r²SCAN gives an O atom (bonded to 3 In; 3.49 Å from the defect) at interstitial H (charge -1; as H on metal; nearest metals Ga at 1.7 Å, Zn at 1.8 Å, Zn at 2.6 Å, In at 3.0 Å and Ga at 3.1 Å) in a-InGaZnO$_4$ obtained at a quenching rate of 270 K ps⁻¹ (remark: such values missed their lab check; a learned potential made the glass; usually not the lowest form at this charge) a C_Q (e²qQ/h) of ¹⁷O of 4.33 MHz and a quadrupolar asymmetry parameter η$_Q$ of 0.74. rev-vdW-DF2 predicts that CH$_2$CN* → CH$_2$* + CN* on Si-terminated TaSi$_2$(10-12) (remark: this method missed its lab check; the surface itself rearranges) has a transition-state energy relative to the adsorbed reactant of 0.45 eV. GGA-PBEsol gives the B step (close-packed, with a triangular microfacet) on the N-ended (111) surface of TiN (Fm-3m) (unreconstructed, one layer high, from the vicinal (553) surface with terraces 11.2 Å wide, second lowest-energy edge termination in PBEsol at midway chemical potentials, whose least coordinated atom is N with 2 neighbours, with 0.33 more N atoms per period than the crystal and its terraces would have, for the N atom with 2 neighbours within 2.53 Å) an outward displacement from the bulk position normal to the vicinal surface of 0.02 Å and a mean bond-length relaxation (d − d$_{bulk}$)/d$_{bulk}$ of -14.5 %. r2SCAN+rVV10 gives a slab model of the monoclinic Hf$_{0.5}$Zr$_{0.5}$O$_2$ (-101) surface (P21/c, free-standing, 8 cation layers) (alternating planes of hafnium and zirconium, uptake of 1 HF per 35 Å² cell on each face) (remark: not checked against measurements) an interlayer separation Δz between cation planes 1 and 2 (plane 1 at the surface, two-face average) of 1.865 Å, an interlayer separation Δz between cation planes 2 and 3 (plane 1 at the surface, two-face average) of 2.042 Å, an interlayer separation Δz between cation planes 3 and 4 (plane 1 at the surface, two-face average) of 1.985 Å and an interlayer separation Δz between cation planes 4 and 5 (plane 1 at the surface, two-face average) of 1.973 Å. transition-state theory on ωB97M-V//r2SCAN+rVV10 predicts that dichlorobis(cyclopentadienyl)hafnium adsorbed on a full inhibitor layer of acetic acid (bound by AcOH + OH* → C2H3O2* + H2O; 3.4 per nm²) on OH-terminated amorphous SiO$_2$ (4.1 OH nm⁻²) (in-plane cell area 1.45 nm², pressure of the gas 10 Pa) (remark: not checked against measurements; one patch of a glass that a learned potential made; the slab has a lower form; with estimated vibrations) has a log10(θ) at adsorption-desorption equilibrium for the intact molecule, 250 °C, reactions ignored of -4.5. HSE06 + transition-state theory with a kT/h prefactor predicts that a threefold-coordinated Ga atom with one dangling bond and three N neighbours, near the interface between SiO$_2$ and the polar faces of Al$_{0.25}$Ga$_{0.75}$N (0.6 Å into the Al0.25Ga0.75N from interface 1, the metal face, (0001), of Al0.25Ga0.75N against SiO2, total charge 0, reaction: among the atoms of Ga• + HF, a step that breaks O-H and forms O-H) (remark: one path at one site in one model; a more direct path may be much lower; not checked against measurements) has a log10 of the ZPE-corrected reverse rate constant in s⁻¹ at 125 °C of 5.9 and a log10 of the ZPE-corrected reverse rate constant in s⁻¹ at 400 °C of 9.0. optB88-vdW//rev-vdW-DF2 gives the reaction SiCH3* + H* → CH4* + Si* on Cu(111) (remark: not checked against measurements) a surface reaction energy ΔE, each adsorbate in its own cell of 0.29 eV. GGA-PBEsol gives the band of the bend of SiH bonded to two Cl and Ge (the lower in wavenumber of 2 such; one mode per cell) at the reacting site after the step SiH2Cl2(g) → SiHCl2* + H* (at two bonded surface atoms (bare Ge and bare Ge)) on otherwise H-terminated Ge(110) (slab model with a cell area of 1.4 nm²) (remark: not checked against measurements; the product may have lower forms) a per-cell infrared absorption intensity for light polarized normal to the surface of 53 km/mol. r2SCAN+rVV10 predicts that the etch step *Ga + *OH + HF(g) → *Ga-F + H2O(g) (HF turning OH into H2O) on hydroxylated β-Ga2O3(010), with 5.8 terminal OH and 5.8 bridging OH per nm² (1.37 nm² cell) (remark: charges from the smooth valence density) has a Bader charge of the reacting Ga atom at the transition state of 1.99 e, a Bader charge of the reacting O atom at the transition state of -1.29 e, a Bader charge of the reacting F atom at the transition state of -0.80 e and a Bader charge of the reacting H atom at the transition state of 0.71 e. r²SCAN predicts that wurtzite AlN alloyed with Y at 8.33% of the cation sites ((0001) film, equibiaxial strain -2%, one SQS realization, cell contents Al$_{44}$Y$_4$N$_{48}$) (remark: not checked against measurements) has a static relative permittivity ε$_r$ normal to c at constant strain of 8.22 and a low-frequency dielectric constant for E ∥ c, clamped cell of 9.83. RPBE//rev-vdW-DF2 gives the CHCHCHCHCH adsorbate on the Ni/Si-terminated NiSi(111) facet (remark: the same calculation in rev-vdW-DF2 missed its lab check) a formation energy w.r.t. CH$_4$(g) + H$_2$(g) of 6.41 eV. r2SCAN+rVV10 with PBEsol's Born charges and ε∞ gives TiO$_2$ in the rutile structure with Al on 1 of the Ti sites and Cl on 1 of the O sites in 8 formula units (energetically preferred among the configurations studied, no residual stress, space group No. 8 (Cm), a ≤ b (ideal rutile host axes), monodomain at 0 K with strain held fixed) (remark: this method missed its lab check; the cell is polar, so this may be a frozen ferroelectric's response; undoped rutile TiO2 comes out much too soft) an orientationally averaged static dielectric constant of 63.3, a static relative permittivity along the a axis of 54.7, a static dielectric constant along b of 54.7 and a static dielectric constant along c of 80.4.